First-principles data

## LaZnPt4 (Cmmm)
DFT (PBEsol) results
remark: doubtful: the cell and its end members may not have kept one structure
energy of mixing from LaZn5 and LaPt5 in the P6/mmm structure: -157.4 meV/atom